Calculated properties

| crystal | space group | case | theory | remark | isotropic HFCC of magnesium-25 [MHz] | anisotropic ²⁵Mg hyperfine coupling constant b (A∥ = a + 2b) [MHz] |
|---|---|---|---|---|---|---|
| MgO | Fm-3m | Ti on Mg's site next to a vacancy of O, charge 0, spin 1, about C4v symmetry, nucleus: Mg with 5 O at 2.09 to 2.12 Å, 2.9 Å from the atom with the most spin, mean of 4 alike | PBEsol on HSE06 geometries | the isotropic part lacks core polarization | -3.23 | -0.50 |